Calculated properties

Q: What does DFT-r2SCAN give for Ga2LaNi4Y (space group P-6m2)?
A: The formation energy is -0.52 eV/atom.

Task: estimate the r2SCAN+U+rVV10 result for Ag3Fe2Br8 (space group C2/m).
Answer: formation energy -0.55 eV/atom

Task: estimate the DFT-r2SCAN result for HfIr2Si2 (space group I4/mmm).
Answer: formation energy -0.91 eV/atom

Q: What does DFT-r2SCAN give for NaIr2Ga2 (space group P4/mbm)?
A: The formation energy is -0.40 eV/atom.

Task: estimate the DFT-r2SCAN result for LiNdGe2 (space group Pnma).
Answer: formation energy -0.75 eV/atom

Q: What does DFT-r2SCAN give for O6ReSr2Zn (space group P2_1/c)?
A: The formation energy is -2.40 eV/atom.

Task: estimate the DFT-r2SCAN result for Au14CrGe (space group Amm2).
Answer: formation energy 0.03 eV/atom

Q: What does DFT-r2SCAN give for K2Os3NbO12 (space group C2)?
A: The formation energy is -1.64 eV/atom.

Q: What does r2SCAN+rVV10 give for Pb4PuTe5 (space group I4/mmm)?
A: The formation energy is -0.67 eV/atom.

Task: estimate the DFT-r2SCAN result for CeN5PPu2 (space group I4/mcm).
Answer: formation energy -1.46 eV/atom

Q: What does DFT-r2SCAN give for Ga4Pt2Zn (space group R-3m)?
A: The formation energy is -0.48 eV/atom.

Task: estimate the DFT-r2SCAN result for Cu2K3NaP2 (space group Pm).
Answer: formation energy -0.43 eV/atom

Task: estimate the r2SCAN+U result for Br6Pu2Rb (space group P-31m).
Answer: formation energy -2.01 eV/atom

Task: estimate the r2SCAN+rVV10 result for C8H6Cl4CuN4 (space group P2_1/c).
Answer: formation energy -0.12 eV/atom

Task: estimate the r2SCAN+U+rVV10 result for BaCl8CrSn2 (space group P-1).
Answer: formation energy -1.56 eV/atom

Q: What does r2SCAN+U give for reppiaite (H4Mn5O12V2)?
A: The formation energy is -1.96 eV/atom.

Task: estimate the DFT-r2SCAN result for CoS8Zr4 (space group C2/m).
Answer: formation energy -1.64 eV/atom

Task: estimate the DFT-r2SCAN result for KTaF6 (space group Fm-3m).
Answer: formation energy -3.50 eV/atom

Task: estimate the r2SCAN+rVV10 result for C21H48N3NaZn (space group P1).
Answer: formation energy -0.14 eV/atom

Task: estimate the DFT-r2SCAN result for O4PaTi (space group P2/c).
Answer: formation energy -3.60 eV/atom

Task: estimate the DFT-r2SCAN result for CuGaY (space group P-6m2).
Answer: formation energy -0.57 eV/atom

Q: What does DFT-r2SCAN give for BGaO4Sr (space group Pbam)?
A: The formation energy is -2.69 eV/atom.

Task: estimate the DFT-r2SCAN result for Cu2LuO2Se2Tm (space group P4mm).
Answer: formation energy -2.17 eV/atom

Q: What does DFT-r2SCAN give for Mo2W (space group I4/mmm)?
A: The formation energy is 0.00 eV/atom.

Task: estimate the DFT-r2SCAN result for CPdTi2 (space group P6_3/mmc).
Answer: formation energy -0.76 eV/atom

Q: What does r2SCAN+rVV10 give for C16H24CaN6O10S4 (space group P-1)?
A: The formation energy is -0.49 eV/atom.

Q: What does DFT-r2SCAN give for P3SZr4 (space group R-3m)?
A: The formation energy is -1.55 eV/atom.

Task: estimate the DFT-r2SCAN result for NbPdRu2 (space group P4/mmm).
Answer: formation energy -0.23 eV/atom

Q: What does r2SCAN+rVV10 give for C18H13N5 (space group P-1)?
A: The formation energy is 0.12 eV/atom.

Q: What does r2SCAN+rVV10 give for C6H16CaN14O10 (space group P-1)?
A: The formation energy is -0.55 eV/atom.

Task: estimate the r2SCAN+rVV10 result for CdCl8Li2Pu (space group P2/m).
Answer: formation energy -1.92 eV/atom

Q: What does DFT-r2SCAN give for Al3Mo2V4 (space group C2/m)?
A: The formation energy is -0.20 eV/atom.